Simulation summary

| Compound | Space group | System | Functional | Result |
|---|---|---|---|---|
| Th3P4-type Th3As4 | - | carriers: holes | PBEsol, with the gap widened to HSE06's | ε∞ (scissor-corrected to the HSE06 gap) 22.7; static dielectric constant ε0 with a scissor correction to the HSE06 gap 36.9 |
| TaP | I41md | (110) surface | r2SCAN | WF 4.0 eV |
| monoclinic TiWO4 | C2/m, No. 12 | - | r2SCAN+rVV10 | E_form -2.7 eV/atom |
| triclinic Tl2ZrTa2WO11 | P-1, No. 2 | (110) face | r2SCAN | E_surf 0.9 J/m2 |
| cubic RuPtIn2 | Fm-3m, No. 225 | - | r2SCAN+rVV10 | mass density 12.99 g cm⁻³; formation energy with respect to competing phases 179 meV atom⁻¹; E_coh per atom 4.79 eV/atom; N(EF) 0.33 per eV per atom |
| monoclinic As2Se2S | P21/c, No. 14 | - | r2SCAN+rVV10 | mass density 4.42 g cm⁻³; E_coh per atom 3.06 eV/atom |
| rhombohedral SrY3Te4 | R-3m, No. 166 | - | r2SCAN, for the best-conducting or the mean polarisation | energy ħω_pl of the lowest plasma resonance (highest-conductivity or mean polarisation) 1.96 eV |
| La2ZnO4 | Pnma | - | r2SCAN | magnetic moment 0.0 μB per atom |